| Compound | Case | Method | Energy difference ΔE with respect to the unstrained lattice [meV/atom] | Mean in-plane stress (σxx + σyy)/2 (negative in compression) [N/m] |
|---|---|---|---|---|
| MoWSe4 | two-dimensional crystal, +2% equibiaxial in-plane strain | Stillinger-Weber (force field) | 11.18 | 2.700 |